In2O3 (Ia-3) with Se on 3.12% of the In sites (9.5×10²⁰ cm⁻³), periodic array of neutral dopants, site beside 6 O, at the undoped r2SCAN lattice, site symmetry 1, no spin-orbit coupling; HSE06 on r2SCAN geometries (remark: not checked against measurements; another form is close in energy, and other methods may prefer it); calculated ⟨EIB⟩ − EV of the lowest gap impurity band: 0.07 eV; calculated EIB,bottom − EV for the lowest impurity band in the gap: 0.04 eV; calculated maximum energy of the lowest defect band in the gap above the valence band edge: 0.10 eV; electron filling of the lowest impurity band in the bandgap: 100 %; Se character of the lowest in-gap impurity band: 0.0 %; selenium-neighbour weight of the lowest impurity band in the gap: 23 %
MgZnO2 (Pmc2₁) with Ge replacing 3.12% of the Mg atoms, a dopant density of 6.6×10²⁰ cm⁻³, ordered alloy, neutral dopants in a periodic supercell, undoped r2SCAN lattice parameters, without SOC; TASK on r2SCAN geometries (remark: not checked against measurements); calculated ⟨EIB⟩ − EV of the lowest gap impurity band: 0.28 eV; calculated EIB,bottom − EV for the lowest impurity band in the gap: 0.19 eV; calculated maximum energy of the lowest defect band in the gap above the valence band edge: 0.38 eV; electron filling of the lowest impurity band in the bandgap: 100 %; Ge character of the lowest in-gap impurity band: 0.0 %; germanium-neighbour weight of the lowest impurity band in the gap: 23 %
MgZnO2:Sn (space group Pmc2₁) with Sn substituting 12.5% of Mg, [Sn_Mg] = 2.6×10²¹ cm⁻³, ordered alloy, neutral dopants in a periodic supercell, undoped r2SCAN lattice parameters, without SOC; LAK on r2SCAN geometries (remark: not checked against measurements; the host is distorted throughout the cell); calculated ⟨EIB⟩ − EV of the lowest gap impurity band: 0.15 eV; calculated EIB,bottom − EV for the lowest impurity band in the gap: 0.06 eV; calculated maximum energy of the lowest defect band in the gap above the valence band edge: 0.24 eV; electron filling of the lowest impurity band in the bandgap: 100 %; Sn character of the lowest in-gap impurity band: 0.0 %; tin-neighbour weight of the lowest impurity band in the gap: 22 %